DFT-HSE06 gives the complex formed by substitutional Al on the Ga site and a Ga monovacancy in ZnGaInO4 (P2/m, no. 10) (Ga and Zn ordered in rows, charge -2, spin 1/2, about Cs symmetry, nucleus: In with 6 O at 2.15 to 2.23 Å, 4.4 Å from the atom with the most spin, mean of 2 alike) (remark: the isotropic part lacks core polarization) an isotropic hyperfine coupling constant a_iso for ¹¹⁵In of -11.2 MHz and a ¹¹⁵In anisotropic HF coupling A_aniso (A∥ = A_iso + 2A_aniso) of 0.52 MHz.